When K<sub>3</sub>NiS<sub>2</sub> (potassium nickel sulfide) (space group R-3c) is calculated with r2SCANh, the formation energy is -1.07 eV per atom.
We ran the study of a defect (r2SCAN+rVV10, against HSE06's band edges, with one trapped carrier's self-interaction removed) on a beryllium substitutional on aluminum in AgAlSeS (space group Pna2<sub>1</sub>) and found that its defect formation energy at mid-gap under the most favorable growth conditions is 0.37 eV.
When KInO2 (space group R-3m) is calculated with DFT-r2SCAN, the G-modulus is 54 GPa and the Young's modulus E is 139 GPa.
When Bi12RuO20 (space group R3) is calculated with DFT-r2SCAN, the G-modulus is 27 GPa and the Young's modulus E is 68 GPa.
When CuMo<sub>2</sub>SbO<sub>8</sub> (space group C2/c) is calculated with DFT-r2SCAN, the formation energy is -1.76 eV per atom.
We ran r2SCAN+rVV10 on YBi<sub>15</sub>O<sub>24</sub> (yttrium bismuth oxide) (space group Pm) and found that its formation energy is -1.47 eV per atom.
When an iron substitutional on aluminum in CuZnAl<sub>2</sub>Si<sub>3</sub>BN<sub>8</sub> (space group Pc) is calculated with derived from HSE06, and from the study of a defect (r2SCAN, against HSE06's band edges), the Fe acceptor level depth from the VBM or CBM, whichever is closer is 1.92 eV.
When AgIrS<sub>2</sub> (silver iridium sulfide) (space group R-3m) is calculated with r2SCAN+rVV10, the formation energy is -0.37 eV per atom.
When Mg<sub>2</sub>Pt<sub>3</sub>O<sub>6</sub>(OH)<sub>4</sub> (space group R-3) is calculated with DFT-HSE06, the calculated minimum direct band gap is 3.63 eV.
When Cs<sub>2</sub>ZnSnSe<sub>4</sub> (cesium zinc tin selenide) (space group P4<sub>2</sub>/mcm) is calculated with r2SCAN+rVV10, the G-modulus is 20 GPa and the Young's modulus E is 50 GPa.
When Lu2Tc3Ge (space group P63/mmc) is calculated with DFT-r2SCAN, the density is 11.26 g cm⁻³, the energy relative to competing phases is 25 meV per atom, the E<sub>coh</sub> is 5.65 eV per atom and the DOS at E<sub>F</sub> is 0.61 per eV per atom.
We ran DFT-r2SCAN on WMoPt<sub>4</sub> intermetallic (space group Pmmm) and found that its density is 19.38 g cm⁻³, its energy relative to competing phases is 0 meV per atom, its E<sub>coh</sub> is 6.42 eV per atom and its DOS at E<sub>F</sub> is 0.57 per eV per atom.
When Ta<sub>2</sub>CBi<sub>2</sub> (space group R-3m) is calculated with r2SCAN+rVV10, the formation energy is -0.25 eV per atom.
We ran r2SCAN+rVV10 on KTl<sub>2</sub>In<sub>3</sub>Se<sub>6</sub> (potassium thallium indium selenide) (space group C2/m) and found that its incompressibility is 47 GPa.
When TlAc<sub>3</sub>O<sub>6</sub> (thallium actinium oxide) (space group R-3) is calculated with DFT-r2SCAN, the stabilization energy due to electron self-trapping is 0.71 eV, the self-trapped electron level depth is 1.89 eV and the self-trapping energy E<sub>ST</sub> of an electron polaron on a metal or metalloid atom is 0.71 eV.
We ran DFT-r2SCAN on the (001) Ni<sub>8</sub>Cu<sub>3</sub>Ga<sub>4</sub>Sn<sub>2</sub>Ge<sub>2</sub> surface (space group P1) and found that its adsorption energy E<sub>ads</sub> of H at the r2SCAN level is -0.41 eV, its ΔE<sub>ads</sub>(CH<sub>3</sub>) at the r²SCAN level is 0.82 eV and its r2SCAN adsorption energy of H relative to that of CH<sub>3</sub> is -1.23 eV.
When KB<sub>4</sub>N<sub>4</sub> (space group P-6m2) is calculated with r2SCAN+rVV10, the volume is 17.9 Å³ per atom.
When the (3-2-12) surface of CoNi<sub>6</sub>N (cobalt nickel nitride) (space group R-3) is calculated with DFT-r2SCAN, the specific surface energy is 2.00 J/m².
We ran DFT-r2SCAN on CsPd<sub>2</sub>Pt<sub>4</sub>Si<sub>4</sub> (cesium palladium platinum silicide) (space group I4/mmm) and found that its formation energy is -0.62 eV per atom.
When LaCdAsTe (space group P-3m1) is calculated with G0W0 with spin-orbit coupling, the calculated band-gap energy is 0.66 eV.
We ran DFT-r2SCAN on Ni<sub>5</sub>Pt<sub>4</sub> intermetallic (space group C2/m) and found that its volume is 13.1 Å³ per atom.
We ran r2SCAN+U on V<sub>2</sub>MoO<sub>7</sub> (vanadium molybdenum oxide) (space group P-1) and found that its density is 4.17 g cm⁻³, its energy relative to competing phases is 57 meV per atom and its DOS at E<sub>F</sub> is 0.05 per eV per atom.
When Ge<sub>5</sub>Nb<sub>12</sub>SiTe<sub>24</sub> (space group P-1) is calculated with r2SCAN+rVV10, the formation energy is -0.55 eV per atom.
When an interstitial helium atom in YIr<sub>3</sub>Sn<sub>2</sub> intermetallic (space group P6mm) is calculated with DFT-r2SCAN, the binding energy of a single interstitial He atom is -0.81 eV, the effective volume of one added helium atom is 4.0 Å3 and the difference in total cell magnetic moment (with minus without one interstitial He atom) is 0.00 Bohr magnetons.
When TlO(NO3) (space group Aem2) is calculated with rev-vdW-DF2, the density is 5.39 g cm⁻³ and the energy relative to competing phases is 98 meV per atom.
We ran DFT-r2SCAN on Cr<sub>2</sub>GeC (space group Pmmn) and found that its density is 6.54 g cm⁻³, its energy relative to competing phases is 122 meV per atom, its E<sub>coh</sub> is 4.54 eV per atom and its DOS at E<sub>F</sub> is 0.61 per eV per atom. Experiment gives Cr2GeC (211 MAX phase, P63/mmc) a density of 6.9 g/cm³.
We ran DFT-r2SCAN on Ta2W6CoAl (space group Pmma) and found that its density is 16.50 g cm⁻³, its energy relative to competing phases is 83 meV per atom, its E<sub>coh</sub> is 7.31 eV per atom and its DOS at E<sub>F</sub> is 0.37 per eV per atom.
When Ag<sub>4</sub>Ru<sub>6</sub>O<sub>19</sub> (silver ruthenium oxide) (space group I23) is calculated with DFT-r2SCAN, the density is 6.01 g cm⁻³, the energy relative to competing phases is 93 meV per atom, the E<sub>coh</sub> is 4.28 eV per atom and the DOS at E<sub>F</sub> is 0.44 per eV per atom.
We ran DFT-r2SCAN on YbTi8O6 (space group P2/m) (remark: the magnetic order is undecided) and found that its maximum magnetic moment on an individual atom is 0.26 Bohr magnetons, its magnetization is 0.02 T, its abs(P(E<sub>F</sub>)) is 50 % and its E(lowest non-FM order) − E(FM) is 0.0 meV per magnetic atom.
When TiWN<sub>2</sub> (titanium tungsten nitride) (space group P6<sub>3</sub>/mmc) is calculated with DFT-r2SCAN, the G-modulus is 218 GPa and the Young's modulus E is 537 GPa.
When NdRuGeF (space group P4/nmm) is calculated with DFT-r2SCAN, the volume is 17.4 Å³ per atom.
We ran DFT-HSE06 on MgGe(SO<sub>4</sub>)<sub>3</sub> (space group R3c) and found that its calculated minimum direct band gap is 4.85 eV.